DFT results

optPBE-vdW gives BeHg2Se3 (Cmc21) (remark: doubtful: the gap is so narrow that the bands may be inverted) an electron band mass of 0.03 m_0.
r2SCAN meta-GGA gives K2ZnO2 (I4/mmm) an electron band mass of 0.64 m_0.
DFT (PBEsol) predicts that VMoSi (#46) has a B0 of 230 GPa.
PET-OMAD-S (machine-learned potential) gives HgZn3S3Se (P3m1) a B0 of 67 GPa.